Calculated properties

formula  case  theory  remark  (-1/+1) thermodynamic transition level above the valence band edge [eV]  ∂(ε(+1/-1) − E<sub>VBM</sub>)/∂P [meV/GPa]  shift per unit pressure of the (+1/-1) trap depth measured from the conduction band edge, E<sub>C</sub> − E<sub>T</sub> [meV/GPa]
4H-SiC  Au<sub>i</sub>, lowest-energy configuration for each charge state  DD-r2SCAN  not checked against measurements  2.40  11  -8